Simulation summary

We ran r²SCANh on layered perovskite Ca3Ti2O7 and found that its high-frequency dielectric constant is 4.58, its lowest optical phonon frequency at Γ is 110 cm⁻¹ and its frequency of the highest optical mode at the Γ point (LO–TO splitting included) is 824 cm⁻¹.
We ran r2SCAN on the (01-12) surface of HgZnO2 in R-3m and found that its surface energy σ is 0.38 J m-2.
We ran r²SCAN, at 300 K with vibrations on trigonal BaSr2MgSi2O8 in P-3m1 and found that its r2SCAN volume at room temperature including vibrational effects is 13.32 Å³ per atom.
When orthorhombic Cu2ZnSiSe2S2 in Pmn2_1 is calculated with r2SCAN, the maximum thickness-mode coupling k_t² for longitudinal bulk acoustic waves is 0.3 %, the maximum longitudinal piezoelectric strain coefficient is 1.6 pC/N, the highest longitudinal piezoelectric stress constant is 0.20 C/m2, the maximum e31,f is 0.09 C/m2, the highest longitudinal piezoelectric g constant is 17.6 mV m/N and the highest thin-film figure of merit for energy harvesting (e31,f²/ε) is 0.1 GPa.
We ran r2SCAN on orthorhombic Mn3Pd5 in Cmmm and found that its largest local moment is 4.16 μ_B, its J_s is 0.42 T, its spin polarization ratio at the Fermi energy (absolute value) is 4 % and its FM stabilisation energy against the most favourable competing order is -82 meV per magnetic atom. In experiments on Mn3Pd5 (Cmmm), the ordered moment is 3.4 μB (orthorhombic, powder, for Mn, other of two inequivalent Mn sites, neutron diffraction).
When the (114) surface of orthorhombic Lu3Cu4Si4 in Immm is calculated with r2SCAN, the vacuum work function is 4.10 eV.
We ran Boltzmann equation in r²SCAN, with Cu's mass set to 107.9 on tetragonal copper magnesium tin sulfide in P-42m (temperature: 300, mass of: Cu, mass: 107.9) and found that its orientation-averaged phonon thermal conductivity at room temperature from the Boltzmann transport equation using r²SCAN and a modified mass for one element is 4.25 W/(m K), its maximum directional κ_L at room temperature from the r2SCAN phonon Boltzmann transport equation with one element's mass modified is 4.50 W/(m K), its lattice thermal conductivity along the least conductive direction at room temperature (BTE, r2SCAN, one element's atomic mass modified) is 3.74 W/(m K), its r2SCAN-BTE phonon thermal conductivity anisotropy factor (highest/lowest direction) at room temperature after changing the atomic mass of one element is 1.20, its direction-averaged κ_L at room temperature without isotope scattering (r2SCAN phonon BTE, modified atomic mass for one element) is 4.30 W/(m K) and its mean fractional linewidth ⟨Γ/ω⟩ at room temperature from the phonon BTE (r2SCAN, one element assigned a different mass) is 2.66 %.
We ran r²SCAN+rVV10 on rhombohedral lithium hexafluoroarsenate(V) in R-3 and found that its incompressibility is 29 GPa.
When tetragonal RaMn2As2 in I4/mmm is calculated with r2SCAN, the G is 31 GPa and the Young modulus is 77 GPa.
We ran r2SCAN on hexagonal Sc2Co3Si in P6_3/mmc and found that its largest local moment is 1.44 μ_B, its J_s is 0.00 T, its spin polarization ratio at the Fermi energy (absolute value) is 0.00 % and its FM stabilisation energy against the most favourable competing order is -6 meV per magnetic atom.
We ran r2SCAN on the (103) surface of tetragonal RuCu2Al7 in P4/mnc and found that its surface energy σ is 1.49 J m-2.
We ran r²SCAN+rVV10 on YFe2Si2 in I4/mmm and found that its energy width of the hyperbolic regime is 0.00 eV, its C* (CIE L*C*h) is 7, its CIELAB L* is 73, its a* (CIE 1976 L*a*b*) is 0.00, its b* component in CIE L*a*b* color space is 7 and its minimum plasma frequency over polarization directions is 3.48 eV.
We ran r2SCAN on tetragonal NaMnAs in P4/nmm and found that its incompressibility is 40 GPa.
We ran r²SCAN+rVV10 on the (01-12) surface of rhombohedral La3NiAu3 in R-3 (NSP calculation) and found that its surface energy σ is 1.04 J m-2.
When MgBeTe2 in I-42d is calculated with r²SCAN+rVV10, the calculated smallest direct band-gap energy E_g,dir is 2.47 eV.
When alpha-PbO2-type magnesium difluoride is calculated with HSE06, the calculated smallest direct band-gap energy E_g,dir is 9.66 eV. In experiments on MgF2 (P42/mnm), the optical gap is 11.8 eV (single crystal).